DFT results

Q: What does transition-state theory with Eckart tunneling on PBE0-D3(BJ)//ωB97X-D3(BJ) give for the gas-phase abstraction reaction of TiF4 with CH3 to give TiF3 and CH3F (remark: not checked against measurements)?
A: The log10 of the rate constant in cm³ molecule⁻¹ s⁻¹ (100 °C, high-pressure limit) is -26.5, the log10 of the rate constant in cm³ molecule⁻¹ s⁻¹ (200 °C, high-pressure limit) is -23.5, the log10 of the rate constant in cm³ molecule⁻¹ s⁻¹ (300 °C, high-pressure limit) is -21.5 and the log10 of the rate constant in cm³ molecule⁻¹ s⁻¹ (400 °C, high-pressure limit) is -20.0.

Q: What does transition-state theory with Eckart tunneling on ωB97M-V//ωB97X-D3(BJ) give for the gas-phase abstraction TaF5 + SiCl3 → TaF4 + SiCl3F (remark: not checked against measurements; a lower saddle may exist; strong spin-orbit coupling is left out)?
A: The log10 of the rate constant in cm³ molecule⁻¹ s⁻¹ (100 °C, high-pressure limit) is -17.2, the log10 of the rate constant in cm³ molecule⁻¹ s⁻¹ (200 °C, high-pressure limit) is -16.8, the log10 of the rate constant in cm³ molecule⁻¹ s⁻¹ (300 °C, high-pressure limit) is -16.5 and the log10 of the rate constant in cm³ molecule⁻¹ s⁻¹ (400 °C, high-pressure limit) is -16.2.

Task: estimate the transition-state theory with Eckart tunneling on r²SCAN-D4//ωB97X-D3(BJ) result for the gas-phase ligand-exchange reaction SiCl4 + AlI3 → SiCl3I + AlClI2 (remark: not checked against measurements).
Answer: log10 of the rate constant in cm³ molecule⁻¹ s⁻¹ (100 °C, high-pressure limit) -25.8, log10 of the rate constant in cm³ molecule⁻¹ s⁻¹ (200 °C, high-pressure limit) -23.5, log10 of the rate constant in cm³ molecule⁻¹ s⁻¹ (300 °C, high-pressure limit) -22.0 and log10 of the rate constant in cm³ molecule⁻¹ s⁻¹ (400 °C, high-pressure limit) -21.0

Task: estimate the transition-state theory with Eckart tunneling on r²SCAN-D4//ωB97X-D3(BJ) result for the gas-phase ligand-exchange reaction In(CH3)3 + SiCl4 → In(CH3)2Cl + SiCl3CH3 (remark: not checked against measurements).
Answer: log10 of the rate constant in cm³ molecule⁻¹ s⁻¹ (100 °C, high-pressure limit) -28.8, log10 of the rate constant in cm³ molecule⁻¹ s⁻¹ (200 °C, high-pressure limit) -26.0, log10 of the rate constant in cm³ molecule⁻¹ s⁻¹ (300 °C, high-pressure limit) -24.1 and log10 of the rate constant in cm³ molecule⁻¹ s⁻¹ (400 °C, high-pressure limit) -22.8

Q: What does transition-state theory with Eckart tunneling on PBE0-D3(BJ)//ωB97X-D3(BJ) give for the gas-phase reaction Ru(chd)(CO)2 + SiH3NHSiH3 → RuH(N(SiH3)2)(chd)(CO)2 (second reactant: a molecular model of an imide bridge; surface modeled: silicon nitride; chd: 1,3-cyclohexadiene) (remark: not checked against measurements; part of the path wasn't followed, so the barrier may be higher)?
A: The log10 of the rate constant in cm³ molecule⁻¹ s⁻¹ (100 °C, high-pressure limit) is -24.9, the log10 of the rate constant in cm³ molecule⁻¹ s⁻¹ (200 °C, high-pressure limit) is -23.1, the log10 of the rate constant in cm³ molecule⁻¹ s⁻¹ (300 °C, high-pressure limit) is -21.9 and the log10 of the rate constant in cm³ molecule⁻¹ s⁻¹ (400 °C, high-pressure limit) is -21.0.

Q: What does transition-state theory with Eckart tunneling on CCSD(T)//ωB97X-D3(BJ) give for MoF6 + Si2H6 → Mo(SiH3)F5 + SiH3F (silylation, gas phase) (remark: not checked against measurements; its basis overbinds saddles with such heavy atoms, so the barrier is probably too low)?
A: The log10 of the rate constant in cm³ molecule⁻¹ s⁻¹ (100 °C, high-pressure limit) is -38.5, the log10 of the rate constant in cm³ molecule⁻¹ s⁻¹ (200 °C, high-pressure limit) is -33.4, the log10 of the rate constant in cm³ molecule⁻¹ s⁻¹ (300 °C, high-pressure limit) is -30.1 and the log10 of the rate constant in cm³ molecule⁻¹ s⁻¹ (400 °C, high-pressure limit) is -27.7.

Q: What does transition-state theory with Eckart tunneling on PW6B95-D3(BJ)//ωB97X-D3(BJ) give for the gas-phase reaction Ru(dmbd)(CO)2 + cyclo[NHSiH2NHSiH2] → RuH(cyclo[NSiH2NHSiH2])(dmbd)(CO)2 (second reactant: a molecular model of a silazane ring of two Si; surface modeled: silicon nitride; dmbd: 2,3-dimethylbutadiene) (remark: not checked against measurements; the pair has a much lower bound form, so the molecule may stay on the site instead; a structure keeps a stray imaginary mode; part of the path wasn't followed, so the barrier may be higher)?
A: The log10 of the rate constant in cm³ molecule⁻¹ s⁻¹ (100 °C, high-pressure limit) is -25.1, the log10 of the rate constant in cm³ molecule⁻¹ s⁻¹ (200 °C, high-pressure limit) is -23.1, the log10 of the rate constant in cm³ molecule⁻¹ s⁻¹ (300 °C, high-pressure limit) is -21.8 and the log10 of the rate constant in cm³ molecule⁻¹ s⁻¹ (400 °C, high-pressure limit) is -20.8.

Q: What does transition-state theory with Eckart tunneling on CCSD(T)//ωB97X-D3(BJ) give for the gas-phase ligand-exchange reaction Al(CH3)2Cl + Si2H6 → AlH(CH3)2 + SiH3SiH2Cl (remark: not checked against measurements)?
A: The log10 of the rate constant in cm³ molecule⁻¹ s⁻¹ (100 °C, high-pressure limit) is -26.8, the log10 of the rate constant in cm³ molecule⁻¹ s⁻¹ (200 °C, high-pressure limit) is -24.2, the log10 of the rate constant in cm³ molecule⁻¹ s⁻¹ (300 °C, high-pressure limit) is -22.5 and the log10 of the rate constant in cm³ molecule⁻¹ s⁻¹ (400 °C, high-pressure limit) is -21.3.

Q: What does transition-state theory with Eckart tunneling on r²SCAN-D4//ωB97X-D3(BJ) give for the gas-phase abstraction Ir(EtCp)(chd) + H → Ir(cyclo[CH2CHCHCHCHCH])(EtCp) + H2 (chd: 1,3-cyclohexadiene) (remark: not checked against measurements)?
A: The log10 of the rate constant in cm³ molecule⁻¹ s⁻¹ (100 °C, high-pressure limit) is -9.5, the log10 of the rate constant in cm³ molecule⁻¹ s⁻¹ (200 °C, high-pressure limit) is -9.8, the log10 of the rate constant in cm³ molecule⁻¹ s⁻¹ (300 °C, high-pressure limit) is -9.9 and the log10 of the rate constant in cm³ molecule⁻¹ s⁻¹ (400 °C, high-pressure limit) is -10.0.

Q: What does transition-state theory with Eckart tunneling on PBE0-D3(BJ)//ωB97X-D3(BJ) give for the gas-phase reaction MoO2Br2 + Si(NH2)4 → MoO2(NHSi(NH2)3)Br + HBr (second reactant: a molecular model of an amino group; surface modeled: silicon nitride) (remark: not checked against measurements; the pair has a much lower bound form, so the molecule may stay on the site instead; another of the model's groups binds in the highest saddle, which may lie too low)?
A: The log10 of the rate constant in cm³ molecule⁻¹ s⁻¹ (100 °C, high-pressure limit) is -13.6, the log10 of the rate constant in cm³ molecule⁻¹ s⁻¹ (200 °C, high-pressure limit) is -14.1, the log10 of the rate constant in cm³ molecule⁻¹ s⁻¹ (300 °C, high-pressure limit) is -14.4 and the log10 of the rate constant in cm³ molecule⁻¹ s⁻¹ (400 °C, high-pressure limit) is -14.6.

Task: estimate the transition-state theory with Eckart tunneling on r²SCAN-D4//ωB97X-D3(BJ) result for the gas-phase reaction MoCl5 + Si(OH)(NH2)3 → Mo(OSi(NH2)3)Cl4 + HCl (second reactant: a molecular model of a silanol on nitride; surface modeled: silicon nitride) (remark: not checked against measurements; overstated, as the saddle lies below the reactants).
Answer: log10 of the rate constant in cm³ molecule⁻¹ s⁻¹ (100 °C, high-pressure limit) -12.5, log10 of the rate constant in cm³ molecule⁻¹ s⁻¹ (200 °C, high-pressure limit) -13.2, log10 of the rate constant in cm³ molecule⁻¹ s⁻¹ (300 °C, high-pressure limit) -13.6 and log10 of the rate constant in cm³ molecule⁻¹ s⁻¹ (400 °C, high-pressure limit) -13.9

Task: estimate the transition-state theory with Eckart tunneling on r²SCAN-D4//ωB97X-D3(BJ) result for the gas-phase silylation InF3 + SiH4 → In(SiH3)F2 + HF (remark: not checked against measurements).
Answer: log10 of the rate constant in cm³ molecule⁻¹ s⁻¹ (100 °C, high-pressure limit) -21.1, log10 of the rate constant in cm³ molecule⁻¹ s⁻¹ (200 °C, high-pressure limit) -19.3, log10 of the rate constant in cm³ molecule⁻¹ s⁻¹ (300 °C, high-pressure limit) -18.1 and log10 of the rate constant in cm³ molecule⁻¹ s⁻¹ (400 °C, high-pressure limit) -17.1